## YTi(PO4)2 in C2
r2SCAN+U results
n-type DOS effective mass: 6.7 mₑ
effective density of states in the conduction band at 300 K: 4.3e+20 cm⁻³
separation between the lowest conduction band and the next one of the same spin: 0.15 eV
separation between the spin-up and spin-down conduction band minima: 0.62 eV
hole effective mass m<sub>h</sub>*: 7.2 mₑ
density-of-states mass m<sub>d</sub>* for holes: 7.5 mₑ

## trigonal thallium rhodium tin sulfide (Tl<sub>2</sub>Rh<sub>2</sub>SnS<sub>6</sub>) in No. 162
r²SCAN results
n-type DOS effective mass: 0.56 mₑ
effective density of states in the conduction band at 300 K: 1.1e+19 cm⁻³
gap to the next-higher conduction band: 1.09 eV
hole effective mass m<sub>h</sub>*: 0.85 mₑ
density-of-states mass m<sub>d</sub>* for holes: 2.5 mₑ
hole effective density of states (Nv) at 300 K: 9.9e+19 cm⁻³

## monoclinic lithium cerium thulium selenide (Li<sub>2</sub>CeTmSe<sub>4</sub>) in No. 10
r²SCAN results
n-type DOS effective mass: 0.53 mₑ
effective density of states in the conduction band at 300 K: 9.8e+18 cm⁻³
separation between the lowest conduction band and the next one of the same spin: 0.08 eV
separation between the spin-up and spin-down conduction band minima: 0.11 eV
hole effective mass m<sub>h</sub>*: 47 mₑ
density-of-states mass m<sub>d</sub>* for holes: 14 mₑ

## trigonal strontium scandium indium chloride (SrScInCl<sub>6</sub>) in No. 163
r2SCAN+rVV10 results
n-type DOS effective mass: 4.9 mₑ
effective density of states in the conduction band at 300 K: 2.7e+20 cm⁻³
gap to the next-higher conduction band: 0.03 eV
hole effective mass m<sub>h</sub>*: 0.95 mₑ
density-of-states mass m<sub>d</sub>* for holes: 0.90 mₑ
hole effective density of states (Nv) at 300 K: 2.1e+19 cm⁻³

## orthorhombic calcium plutonium oxide (Ca<sub>2</sub>PuO<sub>6</sub>) in No. 58
r²SCAN results
n-type DOS effective mass: 29 mₑ
effective density of states in the conduction band at 300 K: 4e+21 cm⁻³
separation between the lowest conduction band and the next one of the same spin: 0.00 eV
hole effective mass m<sub>h</sub>*: 2.7 mₑ
density-of-states mass m<sub>d</sub>* for holes: 2.5 mₑ
hole effective density of states (Nv) at 300 K: 9.9e+19 cm⁻³

## trigonal ordered LiBa<sub>0.5</sub>Ca<sub>0.5</sub>P in No. 164
r²SCAN results
n-type DOS effective mass: 1.5 mₑ
effective density of states in the conduction band at 300 K: 4.7e+19 cm⁻³
gap to the next-higher conduction band: 1.27 eV
hole effective mass m<sub>h</sub>*: 0.34 mₑ
density-of-states mass m<sub>d</sub>* for holes: 0.40 mₑ
hole effective density of states (Nv) at 300 K: 6.3e+18 cm⁻³

## orthorhombic CoCr<sub>2</sub>SeS<sub>3</sub> in No. 44
r²SCAN results
n-type DOS effective mass: 3.3 mₑ
effective density of states in the conduction band at 300 K: 1.5e+20 cm⁻³
separation between the lowest conduction band and the next one of the same spin: 0.00 eV
separation between the spin-up and spin-down conduction band minima: 0.46 eV
hole effective mass m<sub>h</sub>*: 0.73 mₑ
density-of-states mass m<sub>d</sub>* for holes: 1.0 mₑ

## trigonal cesium magnesium chromium chloride (CsMgCrCl<sub>6</sub>) in No. 149
r2SCAN+U+rVV10 results
n-type DOS effective mass: 10 mₑ
effective density of states in the conduction band at 300 K: 8.5e+20 cm⁻³
separation between the lowest conduction band and the next one of the same spin: 0.01 eV
separation between the spin-up and spin-down conduction band minima: 1.29 eV
hole effective mass m<sub>h</sub>*: 10 mₑ
density-of-states mass m<sub>d</sub>* for holes: 6.4 mₑ